Crystal  Symmetry  Case  Theory  Ionisation energy [eV]  experimental value
alpha-stannous sulfide  Pnma  atomically thin sheet, 1-layer-thick film  LDA  4.8  SnS (Pnma): ionisation energy = 4.71 eV (single crystal, 300 K, XPS)
Al3As2Sb  Imm2  (100) surface, 4.1 Å film  PBEsol  5.5  -
dibismuth tritelluride (Bi<sub>2</sub>Te<sub>3</sub>)  R-3m  atomically thin sheet, thickness of 2 layers  HSE06@PBE  5.1  Bi2Te3 (R-3m): ionisation energy = 5.3 eV (photoemission threshold)
wurtzite CdTe  P63mc  (10-10) surface, 4.0 Å film  PBEsol+D3(BJ)  5.4  CdTe (phase not stated): ionisation energy = 5.78 eV (photothreshold)
zinc monoxide (ZnO)  P4<sub>2</sub>/mnm  (100) surface plane, 11.1 Å thick layer  LDA  5.9  ZnO (P63mc): ionisation energy = 7.82 eV (photoemission threshold)
Ge2N2O  Cmc21  (010) surface, 5.8 Å film  PBE  6.4  -
ZrTiS4  P21/m  (010) surface, 3.7 Å film  PBEsol  6.3  -
hexagonal trisodium antimonide  -  (0001) surface plane, 4.8 Å thick layer  PBE+D3  2.3  Na3Sb (P63/mmc): ionisation energy = 3.1 eV (film, photoelectric threshold energy, photoemission threshold)
ScGaO3  C2/m  (100) surface, 18.8 Å film  PBE  6.5  -
CsNa3O2  C2/m  (100) surface, 13.4 Å film  LDA  2.7  -
titanium tungsten oxide (TiWO<sub>5</sub>)  Pmn2<sub>1</sub>  (100) surface plane, 9.5 Å thick layer  vdW-DF-C09  6.4  -
rock-salt MgS  Fm-3m  (110) surface, 7.3 Å film  HSE06@PBE  5.9  -